formula & method & shortest bond from adsorbate Al to surface Cu [Å] & shortest bond from adsorbate Al to surface Al [Å] & Al-Cl bond length within the adsorbate [Å] \\
\hline
AlCl adsorbate on Al/Cu-terminated θ-phase CuAl2(101) & rev-vdW-DF2 & 2.52 & 2.74 & 2.14 \\